First-principles data

formula; symmetry; theory; result; experiment
monoclinic SiS2; P21/c; r²SCAN+rVV10; "density 2.24 g/cm³; energy above competing phases -427 meV/atom; cohesive energy 4.40 eV/atom"; "SiS2 (Ibam): cohesive energy 4.21 eV per atom (heats of formation); SiS2 (orthorhombic, Ibam): density 2.02 g/cm³"
trigonal Ho2O2Se; P-3m1; r²SCAN+rVV10; "density 8.76 g/cm³; energy above competing phases -102 meV/atom"; -
orthorhombic Mg3As2O8; Cmce; r²SCAN+U; "density 4.18 g/cm³; energy above competing phases 5 meV/atom"; -
L12 Ir3Sc; -; r2SCAN; "density 17.16 g/cm³; energy above competing phases 6 meV/atom; cohesive energy 7.01 eV/atom; states at Fermi level 1.07 per eV per atom"; -
triclinic Ag8Hg3Ge4MoTe8S8; P1; r²SCAN+rVV10; "density 6.10 g/cm³; energy above competing phases 141 meV/atom; cohesive energy 3.08 eV/atom; states at Fermi level 0.08 per eV per atom"; -
tetragonal RhTi; P4/mmm; r²SCAN+rVV10; "density 8.58 g/cm³; cohesive energy 6.16 eV/atom; states at Fermi level 1.122 per eV per atom"; RhTi (phase not stated): density 8.31 g/cm³
orthorhombic Pt2Sc7Te2; Imm2; r²SCAN+rVV10; "density 6.52 g/cm³; energy above competing phases 2 meV/atom; cohesive energy 5.31 eV/atom; states at Fermi level 0.74 per eV per atom"; -
La4Pt3Ga; Pmm2; r2SCAN; "density 9.67 g/cm³; energy above competing phases 27 meV/atom; cohesive energy 5.55 eV/atom; states at Fermi level 0.74 per eV per atom"; -